First-principles data

Within DFT (PBEsol), TbPdAs (Pnma) (compare: elements) (remark: 4f levels left out) is found to have a PBEsol band gap of 0.00 eV.